Compound & Case & Theory & Remark & Result \\
\hline
amorphous indium gallium zinc oxide with an atomic ratio of In:Ga:Zn = 1:4:1 & Ga atom (bonded to 4 O; 3.74 Å from the defect) at an O vacancy (charge 0; the missing O was bonded to 2 Ga and 1 Zn; nearest metals Ga at 1.5 Å, Ga at 1.6 Å, Zn at 2.2 Å, Zn at 3.6 Å and Zn at 3.6 Å) & r²SCAN & such values missed their lab check; a learned potential made the glass & quadrupole coupling C_Q of ⁷¹Ga 21.4 MHz; field-gradient asymmetry η 0.22 \\
amorphous indium gallium zinc oxide with an atomic ratio of In:Ga:Zn = 1:2:1 & Ga atom (with a share of the trapped electrons; neighbours O at 1.85, 1.87 and 1.87 Å; nearest metal Zn at 2.48 Å; 1.28 Å from the defect) at an O vacancy (charge 0; the missing O was bonded to 2 Ga and 2 Zn; nearest metals Ga at 1.3 Å, Zn at 1.8 Å, Zn at 2.0 Å, Ga at 2.4 Å and Ga at 3.2 Å) & r²SCAN & such values missed their lab check; a learned potential made the glass; includes a lasting rearrangement of the glass & quadrupole coupling C_Q of ⁷¹Ga 13.5 MHz; field-gradient asymmetry η 0.33 \\
In-Ga-O in the amorphous phase (In:Ga at. ratio 1:2) & Ga atom (bonded to 4 O; 3.85 Å from the defect) at an O vacancy holding one H (charge +1; as H on metal; the missing O was bonded to 3 In and 1 Ga; nearest metals Ga at 1.9 Å, In at 2.1 Å, In at 2.3 Å, In at 2.7 Å and In at 3.6 Å) & r²SCAN & such values missed their lab check; a learned potential made the glass; the sign means little, as η is near 1 & quadrupole coupling C_Q of ⁷¹Ga -14.4 MHz; field-gradient asymmetry η 0.91 \\
amorphous indium gallium zinc oxide with an atomic ratio of In:Ga:Zn = 3:2:1 & Ga atom (bonded to 4 O; 2.51 Å from the defect) at interstitial H (charge -1; as a hydroxyl; nearest metals Ga at 2.3 Å, Ga at 2.5 Å, In at 2.6 Å, In at 3.1 Å and In at 3.2 Å) & LAK on r²SCAN geometries & such values missed their lab check; a learned potential made the glass; metals trap two of the electrons, and in HSE06 such forms are almost never as stable as charge +1; includes a lasting rearrangement of the glass & quadrupole coupling C_Q of ⁷¹Ga 18.6 MHz \\
amorphous Ga-Zn oxide (Ga:Zn = 1:2) & Ga atom (bonded to 4 O; 3.78 Å from the defect) at an O vacancy holding two H (charge +2; as one H on metal and a hydroxyl; the missing O was bonded to 4 Zn; nearest metals Zn at 1.8 Å, Zn at 1.9 Å, Zn at 2.1 Å, Zn at 2.4 Å and Zn at 3.4 Å) & LAK on r²SCAN geometries & such values missed their lab check; a learned potential made the glass & quadrupole coupling C_Q of ⁷¹Ga 22.0 MHz \\
amorphous InGaZnO4 of low density (4.75 g/cm³) & Ga atom (bonded to 4 O; 3.42 Å from the defect) at an O vacancy (charge +2; the missing O was bonded to 1 In and 3 Zn; nearest metals Zn at 2.0 Å, Zn at 2.5 Å, In at 2.5 Å, Zn at 2.9 Å and Zn at 3.2 Å) & HSE06 on r²SCAN geometries & such values missed their lab check; a learned potential made the glass; the sign means little, as η is near 1 & quadrupole coupling C_Q of ⁷¹Ga -19.6 MHz \\
In-Ga-O in the amorphous phase (In:Ga at. ratio 1:1) & Ga atom (bonded to 4 O at 1.83 to 1.90 Å), defect-free, melt-quenched sample 8 & r²SCAN with semicore states & such values missed their lab check; a learned potential made the glass; the sign means little, as η is near 1 & quadrupole coupling C_Q of ⁷¹Ga -10.3 MHz \\
In-Ga-O in the amorphous phase (In:Ga at. ratio 1:5) & Ga atom (bonded to 5 O; 3.86 Å from the defect) at an O vacancy holding two H (charge 0; as two H on metals; the missing O was bonded to 3 Ga; nearest metals Ga at 1.9 Å, Ga at 1.9 Å, Ga at 2.1 Å, Ga at 3.1 Å and Ga at 3.6 Å) & LAK on r²SCAN geometries & such values missed their lab check; a learned potential made the glass & quadrupole coupling C_Q of ⁷¹Ga -16.6 MHz \\